Computed values

| compound | case | method | result |
|---|---|---|---|
| gaseous Bi(OMe)⁻ | doublet, anion of: methoxobismuth | ωB97X-D3(BJ) | Bi–O distance 2.152 Å |
| gaseous BiOF | name: fluorooxobismuth | ωB97X-D3(BJ) | Bi–O distance 1.867 Å; Bi–F distance 2.021 Å; angle subtended at Bi by F and O 101 deg |
| gaseous Bi(OH)⁻ | doublet, anion of: hydroxobismuth | ωB97X-D3(BJ) | Bi–O distance 2.164 Å |
| gaseous Bi(OtBu)⁺ | doublet, cation of: (tert-butoxo)bismuth | ωB97X-D3(BJ) | Bi–O distance 1.955 Å |
| gaseous Bi(OH)2⁻ | singlet, anion of: dihydroxobismuth | ωB97X-D3(BJ) | distance from central Bi to ligand O 2.150 Å; O–Bi–O angle 96 deg |
| gaseous Bi(OH) | - | PBE0-D3(BJ) | Bi-O internuclear separation (center-ligand) 2.073 Å; q(Bi) of the central atom, IAO 0.46 e; q(Bi) of the central atom from Bader analysis 0.58 e |
| gaseous Bi(OH)2 | name: dihydroxobismuth | ωB97X-D3(BJ) | distance from central Bi to ligand O 2.061 Å; O–Bi–O angle 96 deg |